Calculated properties

Q: What does r2SCAN on HSE06 geometries give for the point defect V_La in A-type La2O3 (charge 0, spin 1/2, about C1 symmetry, nucleus: La with 7 O at 2.28 to 2.81 Å, 4.03 Å from the atom with the most spin) (remark: a lower, rearranged state exists; the state is in doubt; the isotropic part lacks core polarization)?
A: The A_iso(¹³⁹La) is -4.52 MHz and the b(¹³⁹La) (A∥ = a_iso + 2b) is 0.57 MHz.